{"compound": "Sc2FeBiO6", "space_group": "R3", "method": "MACE-MPA-0 (machine-learned potential)", "Voigt–Reuss–Hill shear modulus [GPa]": 57.37, "polycrystalline Young's modulus (Hill) [GPa]": 153.2, "C11 [GPa]": 254.1, "C12 [GPa]": 135.3, "C13 [GPa]": 104.5, "C33 [GPa]": 210.7}
{"compound": "HfZr3O8", "space_group": "Immm", "method": "PET-OMat-S (machine-learned potential)", "Voigt–Reuss–Hill shear modulus [GPa]": 87.67, "polycrystalline Young's modulus (Hill) [GPa]": 229.4, "ν_VRH": 0.308, "longitudinal sound speed in the polycrystalline material [km s⁻¹]": 7.152, "polycrystalline transverse sound velocity [km s⁻¹]": 3.766, "Debye temperature (elastic) [K]": 533.4}
{"compound": "zincblende Si0.5Ge0.5", "space_group": "F-43m", "method": "r²SCAN", "Voigt–Reuss–Hill shear modulus [GPa]": 64.32, "polycrystalline Young's modulus (Hill) [GPa]": 154.1, "total energy with respect to the Pmm2 structure [meV per atom]": 2.83, "ν_VRH": 0.198, "calculated Vickers hardness (empirical relation) [GPa]": 9.712}
{"compound": "rocksalt tin selenide", "space_group": "Fm-3m", "method": "r²SCAN", "Voigt–Reuss–Hill shear modulus [GPa]": 31.90, "polycrystalline Young's modulus (Hill) [GPa]": 79.93, "C11 [GPa]": 137.1, "C12 [GPa]": 12.35, "C44 [GPa]": 19.65, "ν_VRH": 0.253, "experimental value": "SnSe (Pnma): shear modulus 9.7 GPa (ultrasonic pulse echo); SnSe (α, Pnma): Young's modulus 39 GPa, Poisson's ratio 0.22"}
{"compound": "Hg3S2Se", "space_group": "Cm", "method": "Stillinger-Weber (force field)", "Voigt–Reuss–Hill shear modulus [GPa]": 22.22, "polycrystalline Young's modulus (Hill) [GPa]": 59.59, "ω_max(Γ) of the simulation cell [1/cm]": 342.5, "relative energy E_rel (reference: Imm2 ordering) [meV per atom]": 1.473}
{"compound": "hcp Hf", "space_group": "P63/mmc", "method": "PET-OMat-S (machine-learned potential)", "Voigt–Reuss–Hill shear modulus [GPa]": 58.41, "polycrystalline Young's modulus (Hill) [GPa]": 148.0, "C11 [GPa]": 181.1, "C12 [GPa]": 59.33, "C13 [GPa]": 65.88, "C33 [GPa]": 211.6, "experimental value": "shear modulus 56 GPa (hcp, polycrystal, 298 K), Young's modulus 138 GPa (hexagonal, 298 K), C11 181 GPa (hcp, single crystal), C12 77.2 GPa (α, hcp, single crystal, 298 K, adiabatic), C13 66 GPa, C33 203.5 GPa (hcp, single crystal, 73 K, contains 4.1 mass% Zr)"}
{"compound": "NaTi2CAs", "space_group": "P4mm", "method": "MACE-MPA-0 (machine-learned potential)", "Voigt–Reuss–Hill shear modulus [GPa]": 15.30, "polycrystalline Young's modulus (Hill) [GPa]": 42.25, "C11 [GPa]": 108.8, "C12 [GPa]": 73.16, "C13 [GPa]": 23.76, "C33 [GPa]": 89.37}
{"compound": "Ga2AlSb3", "space_group": "Imm2", "method": "PBEsol", "Voigt–Reuss–Hill shear modulus [GPa]": 30.44, "polycrystalline Young's modulus (Hill) [GPa]": 76.59}
{"compound": "Fe5Mn3", "space_group": "Im-3m", "method": "MACE-MPA-0 (machine-learned potential)", "Voigt–Reuss–Hill shear modulus [GPa]": 82.31, "polycrystalline Young's modulus (Hill) [GPa]": 196.8, "C11 [GPa]": 155.1, "C12 [GPa]": 84.01, "C44 [GPa]": 142.8, "ν_VRH": 0.196}
{"compound": "CuHfTiAs3", "space_group": "Pmm2", "method": "PET-OMat-S (machine-learned potential)", "Voigt–Reuss–Hill shear modulus [GPa]": 40.07, "polycrystalline Young's modulus (Hill) [GPa]": 107.1, "ν_VRH": 0.336, "longitudinal sound speed in the polycrystalline material [km s⁻¹]": 4.444, "polycrystalline transverse sound velocity [km s⁻¹]": 2.208, "Debye temperature (elastic) [K]": 285.1}
{"compound": "Ba2ZrPbO6", "space_group": "P4/mmm", "method": "MACE-MPA-0 (machine-learned potential)", "Voigt–Reuss–Hill shear modulus [GPa]": 64.82, "polycrystalline Young's modulus (Hill) [GPa]": 164.6, "C11 [GPa]": 223.3, "C12 [GPa]": 66.90, "C13 [GPa]": 67.65, "C33 [GPa]": 220.8}
{"compound": "RuPt2NiSi4", "space_group": "Pm", "method": "MACE-MPA-0 (machine-learned potential)", "Voigt–Reuss–Hill shear modulus [GPa]": 77.50, "polycrystalline Young's modulus (Hill) [GPa]": 203.3}
{"compound": "ordered Si0.5Sn0.5", "space_group": "R-3m", "method": "PET-OMAD-S (machine-learned potential)", "Voigt–Reuss–Hill shear modulus [GPa]": 27.02, "polycrystalline Young's modulus (Hill) [GPa]": 70.04, "C11 [GPa]": 98.77, "C12 [GPa]": 40.79, "C13 [GPa]": 32.96, "C33 [GPa]": 104.8}
{"compound": "CrNiP2", "space_group": "P-3m1", "method": "PET-OMat-S (machine-learned potential)", "Voigt–Reuss–Hill shear modulus [GPa]": 70.98, "polycrystalline Young's modulus (Hill) [GPa]": 185.4, "C11 [GPa]": 198.4, "C12 [GPa]": 128.2, "C13 [GPa]": 129.8, "C33 [GPa]": 283.3}
{"compound": "MgO (magnesium oxide)", "space_group": "Fm-3m", "method": "PBE", "Voigt–Reuss–Hill shear modulus [GPa]": 125.2, "polycrystalline Young's modulus (Hill) [GPa]": 294.3, "C11 [GPa]": 278.1, "C12 [GPa]": 87.63, "C44 [GPa]": 150.3, "experimental value": "shear modulus 132 GPa (298 K), Young's modulus 332 GPa (298 K, Irtran 5), C11 296 GPa (periclase, single crystal), C12 96 GPa, C44 148 GPa (periclase, single crystal, 298 K)"}
{"compound": "ordered GaTe0.25Se0.75", "space_group": "P3m1", "method": "PET-OMAD-S+D3(BJ) (machine-learned potential)", "Voigt–Reuss–Hill shear modulus [GPa]": 22.08, "polycrystalline Young's modulus (Hill) [GPa]": 55.34, "C11 [GPa]": 88.25, "C12 [GPa]": 27.41, "C13 [GPa]": 15.83, "C33 [GPa]": 54.25}